Calculated properties

formula	space group	case	theory	E_surf [J/m^2]
Cr₃CoNiSiC	F-43m	(311) slab	r2SCAN	2.63
Co₈Si	I4/mmm	(110) slab	r2SCAN	2.15